First-principles data

Task: estimate the r2SCAN meta-GGA result for RbZnP₃O₉ (R32) (remark: has imaginary modes).
Answer: largest imaginary phonon frequency -81 1/cm, maximum phonon frequency 1340 1/cm and highest zone-center longitudinal optical phonon frequency 1324 1/cm

Q: What does r2SCAN meta-GGA give for ThFeH₆ (R-3m) (remark: has imaginary modes)?
A: The largest imaginary phonon frequency is -81 1/cm and the maximum phonon frequency is 1961 1/cm.

Task: estimate the r2SCAN meta-GGA result for SrHf(AsO4)2 (C2/m) (remark: has imaginary modes).
Answer: largest imaginary phonon frequency -54 1/cm, maximum phonon frequency 972 1/cm and highest zone-center longitudinal optical phonon frequency 956 1/cm

Q: What does r²SCAN+rVV10 give for LiC3O3N3H3Cl (R3m) (remark: has imaginary modes)?
A: The largest imaginary phonon frequency is -30 1/cm and the maximum phonon frequency is 3223 1/cm.

Q: What does r2SCAN meta-GGA give for Ag₅CuF₈ (R3m) (remark: has imaginary modes)?
A: The largest imaginary phonon frequency is -111 1/cm.

Task: estimate the r2SCAN meta-GGA result for Cs₂NaHgF₆ (Fm-3m) (remark: has imaginary modes).
Answer: largest imaginary phonon frequency -140 1/cm

Task: estimate the r2SCAN meta-GGA result for Ca₃Hf₃WN₈ (R-3m) (remark: has imaginary modes).
Answer: largest imaginary phonon frequency -143 1/cm and maximum phonon frequency 703 1/cm

Task: estimate the r²SCAN+rVV10 result for Ca₂SnSe₃ (Immm) (remark: has imaginary modes).
Answer: largest imaginary phonon frequency -15 1/cm, maximum phonon frequency 246 1/cm and highest zone-center longitudinal optical phonon frequency 246 1/cm

Q: What does r2SCAN meta-GGA give for SrPtF₆ (P-31c) (remark: has imaginary modes)?
A: The largest imaginary phonon frequency is -14 1/cm, the maximum phonon frequency is 635 1/cm and the highest zone-center longitudinal optical phonon frequency is 635 1/cm.

Q: What does r²SCAN+U give for Nb₃VO₈ (Cm) (remark: has imaginary modes)?
A: The largest imaginary phonon frequency is -175 1/cm.

Q: What does r2SCAN meta-GGA give for Gd₃CuO₆ (P-1) (remark: has imaginary modes)?
A: The largest imaginary phonon frequency is -34 1/cm, the maximum phonon frequency is 653 1/cm and the highest zone-center longitudinal optical phonon frequency is 649 1/cm.

Q: What does r2SCAN meta-GGA give for BaZrGe₃O₉ (P-6c2) (remark: has imaginary modes)?
A: The largest imaginary phonon frequency is -11 1/cm and the maximum phonon frequency is 922 1/cm.

Q: What does r²SCAN+U give for CaCr2F10 (C2) (remark: has imaginary modes)?
A: The largest imaginary phonon frequency is -43 1/cm, the maximum phonon frequency is 787 1/cm and the highest zone-center longitudinal optical phonon frequency is 787 1/cm.

Q: What does r2SCAN meta-GGA give for L21 Ni₂CuSn (remark: has imaginary modes)?
A: The largest imaginary phonon frequency is -23 1/cm and the maximum phonon frequency is 244 1/cm.

Q: What does r2SCAN meta-GGA give for AgCoS₂ (R3m) (remark: has imaginary modes)?
A: The largest imaginary phonon frequency is -20 1/cm, the maximum phonon frequency is 399 1/cm and the highest zone-center longitudinal optical phonon frequency is 399 1/cm.

Q: What does r2SCAN meta-GGA give for AgRhS2 (R-3m) (remark: has imaginary modes)?
A: The largest imaginary phonon frequency is -21 1/cm and the maximum phonon frequency is 412 1/cm.

Task: estimate the r²SCAN+U result for AgV(SO₄)₂ (R-3) (remark: has imaginary modes).
Answer: largest imaginary phonon frequency -21 1/cm and maximum phonon frequency 1259 1/cm

Task: estimate the r²SCAN+rVV10 result for cubic perovskite KCaCl₃ (remark: has imaginary modes).
Answer: largest imaginary phonon frequency -69 1/cm, maximum phonon frequency 353 1/cm and highest zone-center longitudinal optical phonon frequency 353 1/cm

Task: estimate the r²SCAN+U result for NiPd2F9 (P321) (remark: has imaginary modes).
Answer: largest imaginary phonon frequency -84 1/cm

Task: estimate the r2SCAN meta-GGA result for PbZrO₃ (Imma) (remark: has imaginary modes).
Answer: largest imaginary phonon frequency -67 1/cm and maximum phonon frequency 776 1/cm

Task: estimate the r2SCAN meta-GGA result for BaYGa₃O₇ (Cmm2) (remark: has imaginary modes).
Answer: largest imaginary phonon frequency -63 1/cm, maximum phonon frequency 828 1/cm and highest zone-center longitudinal optical phonon frequency 828 1/cm

Task: estimate the r²SCAN+U result for La₃CoGa₂O₉ (P-3m1) (remark: has imaginary modes).
Answer: largest imaginary phonon frequency -182 1/cm and maximum phonon frequency 805 1/cm

Q: What does r2SCAN meta-GGA give for melilite-type Na₂ZnV₂O₇ (remark: has imaginary modes)?
A: The largest imaginary phonon frequency is -54 1/cm, the maximum phonon frequency is 995 1/cm and the highest zone-center longitudinal optical phonon frequency is 995 1/cm.

Q: What does r2SCAN meta-GGA give for Lu₂Pd₂Pb (P4/mbm) (remark: has imaginary modes)?
A: The largest imaginary phonon frequency is -18 1/cm and the maximum phonon frequency is 170 1/cm.

Q: What does r2SCAN meta-GGA give for L12-ordered Fe₃Pt (remark: has imaginary modes)?
A: The largest imaginary phonon frequency is -131 1/cm and the maximum phonon frequency is 288 1/cm.

Task: estimate the r2SCAN meta-GGA result for Cu5F8 (C2/m) (remark: has imaginary modes).
Answer: largest imaginary phonon frequency -45 1/cm

Q: What does r2SCAN meta-GGA give for Ag4ZrF10 (I4/m) (remark: has imaginary modes)?
A: The largest imaginary phonon frequency is -129 1/cm.

Task: estimate the r2SCAN meta-GGA result for Nd3IrO7 (Pm) (remark: has imaginary modes).
Answer: largest imaginary phonon frequency -57 1/cm

Task: estimate the r²SCAN+rVV10 result for In₂Se₅ (C2/m) (remark: has imaginary modes).
Answer: largest imaginary phonon frequency -96 1/cm, maximum phonon frequency 261 1/cm and highest zone-center longitudinal optical phonon frequency 258 1/cm

Task: estimate the r2SCAN meta-GGA result for Ba2CaCrN4 (Pmmn) (remark: has imaginary modes).
Answer: largest imaginary phonon frequency -50 1/cm, maximum phonon frequency 883 1/cm and highest zone-center longitudinal optical phonon frequency 883 1/cm

Task: estimate the r²SCAN+rVV10 result for Te₃Se₄ (C2/m) (remark: has imaginary modes).
Answer: largest imaginary phonon frequency -85 1/cm and maximum phonon frequency 214 1/cm

Task: estimate the r²SCAN+rVV10 result for Ca₂Sn₂S₅ (Cmc2₁) (remark: has imaginary modes).
Answer: largest imaginary phonon frequency -19 1/cm, maximum phonon frequency 405 1/cm and highest zone-center longitudinal optical phonon frequency 405 1/cm